r2SCAN predicts that the (001) surface of Hf3Ge (space group P42/n) has an E<sub>vac</sub> − E<sub>F</sub> of 4.2 eV.
HSE06 gives ZnGeAsP (space group I212121) a calculated smallest valence-to-conduction band separation at the same k-point of 1.74 eV.
r2SCAN gives SnYZr (space group I4/mmm) a maximum atomic magnetic moment μ<sub>max</sub> of 0.67 μ_B, a magnetic polarization J of 0.22 T, a magnitude of the spin polarization at the Fermi level of 12 % and an energy of the lowest non-ferromagnetic order relative to the ferromagnetic state of 21 meV per magnetic atom.
r2SCAN predicts that the (110) perovskite strontium germanate surface has a surface energy γ of 1.3 J m⁻².